DFT results

Within HSE06 + SOC, conduction-band electrons in orthorhombic Na₂YbCdSb₂ (space group Pmc2₁) is found to have a S (600 K, doping 1e+18 cm⁻³) of -550 uV/K, a S (600 K, doping 1e+19 cm⁻³) of -360 uV/K, a S (600 K, doping 1e+20 cm⁻³) of -180 uV/K and a S (600 K, doping 1e+21 cm⁻³) of -74 uV/K. P-type conduction in beta-PbO was studied in HSE06 + SOC, where its S (600 K, doping 1e+18 cm⁻³) equals 806 uV/K, its S (600 K, doping 1e+19 cm⁻³) equals 608 uV/K, its S (600 K, doping 1e+20 cm⁻³) equals 410 uV/K and its S (600 K, doping 1e+21 cm⁻³) equals 214 uV/K. Conduction-band electrons in tetragonal HfTi₂Pd₄Sb₄ (space group I4̄2m) was studied in r2SCAN + SOC (remark: The undoped crystal's own electrons and holes change the coefficient by 10 μV/K or more up to 10¹⁸ per cm³ at 600 K and up to 10¹⁹ at 900 K, and the second set's often at heavier doping and lower temperature too. Those values, of which some even have their sign reversed, hang on the gap, and on giving electrons and holes the same relaxation time), where its S (600 K, doping 1e+18 cm⁻³) equals -597 uV/K, its S (600 K, doping 1e+19 cm⁻³) equals -529 uV/K, its S (600 K, doping 1e+20 cm⁻³) equals -335 uV/K and its S (600 K, doping 1e+21 cm⁻³) equals -153 uV/K. Within HSE06 + SOC, conduction-band electrons in orthorhombic Cs(NH₃)NH₂ (space group Pnma) is found to have a S (600 K, doping 1e+18 cm⁻³) of -471 uV/K, a S (600 K, doping 1e+19 cm⁻³) of -276 uV/K and a S (600 K, doping 1e+20 cm⁻³) of -109 uV/K. Within r2SCAN + SOC, conduction-band electrons in monoclinic Ca₂AgTaO₆ (space group P2₁/m) (remark: The undoped crystal's own electrons and holes change the coefficient by 10 μV/K or more up to 10¹⁸ per cm³ at 600 K and up to 10¹⁹ at 900 K, and the second set's often at heavier doping and lower temperature too. Those values hang on the gap, and on giving electrons and holes the same relaxation time. r2SCAN usually makes a gap too narrow. HSE06 gives these bands a gap of 1.67 eV) is found to have a S (600 K, doping 1e+18 cm⁻³) of -647 uV/K, a S (600 K, doping 1e+19 cm⁻³) of -482 uV/K, a S (600 K, doping 1e+20 cm⁻³) of -289 uV/K and a S (600 K, doping 1e+21 cm⁻³) of -125 uV/K. P-type conduction in orthorhombic CaAu₂SnSe₄ (space group I222) was studied in HSE06 + SOC, where its S (600 K, doping 1e+18 cm⁻³) equals 548 uV/K, its S (600 K, doping 1e+19 cm⁻³) equals 351 uV/K, its S (600 K, doping 1e+20 cm⁻³) equals 164 uV/K and its S (600 K, doping 1e+21 cm⁻³) equals 46 uV/K. Within r2SCAN + SOC, electrons in Ba2As6O11 (space group P1) is found to have a S (600 K, doping 1e+18 cm⁻³) of -736 uV/K, a S (600 K, doping 1e+19 cm⁻³) of -538 uV/K, a S (600 K, doping 1e+20 cm⁻³) of -339 uV/K and a S (600 K, doping 1e+21 cm⁻³) of -133 uV/K. P-type conduction in orthorhombic Cs₃ReO₅ (space group Cmcm) was studied in r2SCAN + SOC (remark: The holes are so heavy that they may hop rather than move in bands, which the calculation assumes), where its S (600 K, doping 1e+18 cm⁻³) equals 830 uV/K, its S (600 K, doping 1e+19 cm⁻³) equals 631 uV/K, its S (600 K, doping 1e+20 cm⁻³) equals 432 uV/K and its S (600 K, doping 1e+21 cm⁻³) equals 230 uV/K.